Simulation summary

With RPBE on r2SCAN geometries, we obtain for Ag diffusion via vacancies in cubic OsAl (Pm-3m, no. 221) (substitutional on the Al site, paired with V_Al) (remark: not checked against measurements; in the lowest pair an atom of Os has filled the Al vacancy and left its own site empty) a solute–vacancy binding energy (positive = attractive) of 0.65 eV.